Simulation summary

Crystal; Space group; Case; Functional; ⁶⁹Ga quadrupole coupling constant [MHz]; Voronoi spin population of the atom [electrons]
wurtzite GaN; P63mc; Li on Ga's site next to S on N's site, charge 0, spin 1/2, about Cs symmetry, nucleus: Ga with 4 N at 1.94 to 1.96 Å, 3.51 Å from the atom with the most spin, mean of 2 alike; r2SCAN on HSE06 geometries; 3.78; -0.001